| crystal | symmetry | system | theory | result |
|---|---|---|---|---|
| La4SbAs2 | Cmcm | 121Sb Mössbauer spectrum | r2SCAN+rVV10 | Sb Mössbauer shift δ (w.r.t. InSb) 1.14 mm/s; EFG asymmetry parameter η at the Sb site 0.96 |
| Mn3Sb2O4I4 | Cmce, no. 64 | Sb-121 Moessbauer spectrometry | r2SCAN+rVV10 | Sb Mössbauer shift δ (w.r.t. InSb) -3.71 mm/s; eQV_zz(Sb) 16.64 mm/s; EFG V_zz (Sb) -38.0 ×10²¹ V/m²; EFG asymmetry parameter η at the Sb site 0.53 |